Calculated properties

monoclinic HfO2 (P21/c), interstitial Ta, charge +2, spin 1/2, about C1 symmetry, nucleus: Hf with 7 O at 2.11 to 2.24 Å and 1 Ta at 2.76 Å, 2.76 Å from the atom with the most spin
functional: HSE06 hybrid DFT
remark: hardly checked against measurements for such a metal; the isotropic part lacks core polarization
¹⁷⁷Hf Fermi contact hyperfine interaction: 48.0 MHz
¹⁷⁷Hf anisotropic hyperfine parameter b (A∥ = a + 2b): 9.72 MHz